Q: What does DFT-r2SCAN give for rhombohedral C1 Hf1 Nb1 Si1 (space group R3m)?
A: The enthalpy of formation is -0.61 eV/atom.